Q: What does HSE06 give for C15 TaCo2 (space group Fd-3m)?
A: The density of states within about 0.4 eV of the Fermi energy is 0.590 states/eV per atom, the spin polarization near EF is -21.85 % and the maximum site-projected spin moment is 2.254 μ_B.

Task: estimate the HSE06 result for neutral V_Cu (10-fold site) in YNi4Cu8 (space group C2/m) (26-atom simulation cell).
Answer: density of states within about 0.4 eV of the Fermi energy 0.344 states/eV per atom

Q: What does rev-vdW-DF2 give for Ga_Al in Pt2PdAl (space group P4/mbm) (substituted fraction x = 1/8)?
A: The density of states within about 0.4 eV of the Fermi energy is 0.612 states/eV per atom.

Task: estimate the r²SCAN result for neutral Ga_Rh in RhCoZnGa (space group F-43m) (32-atom simulation cell).
Answer: density of states within about 0.4 eV of the Fermi energy 0.382 states/eV per atom

Q: What does r²SCAN give for RuNiCu9Al (space group P3m1)?
A: The density of states within about 0.4 eV of the Fermi energy is 0.580 states/eV per atom.

Q: What does r2SCAN+SOC give for Bi_Sb in Sc4SbTe3 (space group Cmmm) (substituted fraction x = 1/4)?
A: The density of states within about 0.4 eV of the Fermi energy is 0.688 states/eV per atom.

Q: What does PBEsol give for RhAuCuZn (space group F-43m)?
A: The density of states within about 0.4 eV of the Fermi energy is 0.316 states/eV per atom.

Q: What does r²SCAN give for a neutral In vacancy (site 5 of 8) in In8N7As (space group Pm) (32-atom cell) (remark: doubtful: the cell, or its vacuum, may be too small for this result)?
A: The density of states within about 0.4 eV of the Fermi energy is 0.225 states/eV per atom.

Q: What does LDA give for Al_Fe in Sc2FePt (space group Fm-3m) (substituted fraction x = 1/8)?
A: The density of states within about 0.4 eV of the Fermi energy is 0.583 states/eV per atom and the maximum site-projected spin moment is 0.000 μ_B.

Q: What does PBEsol+D3(BJ) give for Mg14CuAl (space group P-6m2)?
A: The density of states within about 0.4 eV of the Fermi energy is 0.353 states/eV per atom.

Q: What does PBEsol give for RuIr3 (space group I4/mmm)?
A: The density of states within about 0.4 eV of the Fermi energy is 0.879 states/eV per atom.

Q: What does PBEsol give for PtPdV6Ge4 (space group Pm)?
A: The density of states within about 0.4 eV of the Fermi energy is 0.775 states/eV per atom.

Q: What does HSE06 give for neutral V_Sc in ScRh2Si (space group I4/mmm) (32-atom simulation cell)?
A: The density of states within about 0.4 eV of the Fermi energy is 0.248 states/eV per atom.

Q: What does HSE06 give for Ti_V in NbVW2 (space group F-43m) (substituted fraction x = 1/8)?
A: The density of states within about 0.4 eV of the Fermi energy is 0.762 states/eV per atom.

Task: estimate the r²SCAN result for neutral V_Bi (site 2 of 2) in ZrPd12Bi3 (space group P4/mmm) (32-atom simulation cell).
Answer: density of states within about 0.4 eV of the Fermi energy 0.460 states/eV per atom

Task: estimate the r²SCAN result for Ge substituting for Si in Co3Si (space group Fm-3m) (1 in 8).
Answer: density of states within about 0.4 eV of the Fermi energy 0.655 states/eV per atom, spin polarization near EF -49.06 %, total spin moment per cell 34.75 μ_B and maximum site-projected spin moment 1.870 μ_B

Task: estimate the r²SCAN result for neutral V_Ge in BaZn2AlGe (space group I4mm) (25-atom simulation cell).
Answer: density of states within about 0.4 eV of the Fermi energy 0.329 states/eV per atom

Task: estimate the PBEsol result for Sc6As4TeS (space group C2/m).
Answer: density of states within about 0.4 eV of the Fermi energy 0.339 states/eV per atom, GH 58.87 GPa, Young's modulus (Voigt–Reuss–Hill average) 145.0 GPa, maximum zone-centre vibrational frequency of the computational cell 316.4 cm-1, mixing energy relative to Sc3As2S and Sc3As2Te in the Immm structure 4.597 meV/atom and Poisson's ratio (Hill) 0.231

Q: What does GAM give for Pt_Ni in Ir2NiCu2Al3 (space group Cmm2) (substituted fraction x = 1/4)?
A: The density of states within about 0.4 eV of the Fermi energy is 0.490 states/eV per atom.

Task: estimate the TM result for Ti4Cu2O (space group Fd-3m).
Answer: density of states within about 0.4 eV of the Fermi energy 0.841 states/eV per atom, spin polarization near EF -12.01 % and maximum site-projected spin moment 0.319 μ_B

Task: estimate the r²SCAN result for neutral V_Co in TaCo2Ni (space group P4/mmm) (32-atom simulation cell).
Answer: density of states within about 0.4 eV of the Fermi energy 0.408 states/eV per atom, spin polarization near EF -58.16 %, total spin moment per cell 5.858 μ_B and maximum site-projected spin moment 0.774 μ_B

Q: What does r2SCAN+D3(BJ)-ATM give for neutral V_Ti in Zr3TiN4 (space group P-1) (32-atom simulation cell)?
A: The density of states within about 0.4 eV of the Fermi energy is 0.304 states/eV per atom.

Q: What does r2SCAN+SOC give for Ta_Ti in Ti2InN (space group P63/mmc) (substituted fraction x = 1/16)?
A: The density of states within about 0.4 eV of the Fermi energy is 0.496 states/eV per atom.

Q: What does r²SCAN give for Sb_Ru in CsCl-type RuSi (space group Pm-3m) (substituted fraction x = 1/16)?
A: The density of states within about 0.4 eV of the Fermi energy is 0.271 states/eV per atom.